First-principles data

[r²SCAN+rVV10] ZrSi (010) grown on ZrB12 (100): interfacial work of separation = 3.39 J m-2, shortest distance across the interface = 2.15 Å, contact potential V_c = -0.31 eV